Computed values

Crystal; Symmetry; System; Theory; Remark; Result; experimental value
tetragonal Mn-Pt-Ni compound MnPtNi2; P4/mmm; at 2.5 GPa; HSE06; -; calculated band gap 0.0 eV; -
rhombohedral magnesium copper phosphide (MgCu4P2); R-3m; -; SevenNet-0 (machine-learned potential); -; atomic volume 14 A^3/atom; -
monoclinic C5H11NO2; P21/c; -; r²SCAN+D3(BJ); -; "lattice parameter a 5.167 Å; lattice parameter b 9.396 Å; c-axis lattice parameter 13.05 Å; D_calc 1.245 g/cm³; ⟨dNN⟩ 1.125 Å; angle between the a and c axes of the conventional cell 99.39 degrees"; -
ZrMoWO8; Cm; at 3 GPa; LDA; -; calculated band gap 3.0 eV; -
orthorhombic hafnium tungsten nickel germanide (Hf2WNi4Ge4); Immm; -; MACE-MPA-0 (machine-learned potential); -; atomic volume 15 A^3/atom; -
orthorhombic magnesium indium fluoride (MgInF5); Immm; -; AM05; -; E_form -2.9 eV atom⁻¹; -
monoclinic calcium zirconium oxide (Ca2Zr3O8); C2/m; -; r2SCAN; -; "lattice parameter a 11.33 Å; lattice parameter b 6.522 Å; c-axis lattice parameter 5.428 Å; D_calc 4.282 g/cm³; ⟨dNN⟩ 2.121 Å; angle between the a and c axes of the conventional cell 111.2 degrees"; -
triclinic Ta-V-Cu compound TaV3Cu2; P1; -; r2SCAN; -; "D_calc 9.378 g/cm³; ⟨dNN⟩ 2.524 Å"; -
cubic Ni-Ag-Al compound NiAgAl2; Fm-3m; -; PET-OMat-S (machine-learned potential); without LO-TO splitting; highest Γ-point phonon frequency 260 cm⁻¹; -
MgTiO3; P4mm; -; LDA; -; calculated band gap 2.8 eV; MgTiO3 (R-3): band gap 3.7 eV (298 K)
orthorhombic Sr-In-Bi compound Sr2InBi5; Cmmm; +4.5% shear strain between [100] and [010]; PBEsol; doubtful; ΔE vs. the undeformed cell 5.368 meV per atom; -
cubic chromium indium telluride (Cr4InTe8); F-43m; spins tetrahedral; WC; -; "electronic DOS in a window of about ±0.4 eV centered on the Fermi energy 0.433 states/eV per atom; maximum local spin moment 2.748 μ_B; relative energy (ferromagnetic start = 0) 74.50 meV per Cr atom"; -